Simulation summary

We ran HSE06@PBE on hexagonal Ga2SeS (space group P-6m2, No. 187) (-2.4% uniaxial strain along [1-100], other dimensions held) and found that its theoretical band gap is 1.83 eV. We ran PBE+D3(BJ) on trigonal GeSSe (space group P-3m1, No. 164) and found that its volume is 20.8 Å³/atom. We ran PET-OMAD-S+D3(BJ) (machine-learned potential) on BaPbZr2O6 (space group Amm2) (-3% biaxial strain in the (100) plane) and found that its energy relative to the unstrained cell is 28.90 meV/atom and its mean in-plane stress, positive in tension is -11.60 GPa. We ran PBEsol on orthorhombic Nb2TaGeO8 (space group Pmm2, No. 25) and found that its volume is 10.5 Å³/atom. When rhombohedral TaNb3N4 (space group R-3m, No. 166) (at 1.5 GPa) is calculated with PBEsol, the volume is 10.5 Å³/atom. When orthorhombic BaCaSn2O6 (space group Imm2, No. 44) is calculated with PBEsol, the formation energy is -2.30 eV/atom. When a sheet of BiIn2SbTe6 (-1% uniaxial strain along a shortest lattice vector) is calculated with HSEsol (remark: doubtful: the step to a band edge, which was taken from another method's bands, may not hold here), the theoretical smallest direct gap is 0.503 eV. When B1 MgO is calculated with GW (G0W0@PBE), the theoretical smallest direct gap is 6.899 eV. In experiments on MgO (Fm-3m), the band gap is 7.7 eV (approximate).